Simulation summary

DFT (PBEsol) predicts that neutral Ga_In (site 1 of 2) in In2GaAsSb2 (#115) (24 atoms per supercell, pure elements as reference) has a defect formation energy of -0.07 eV.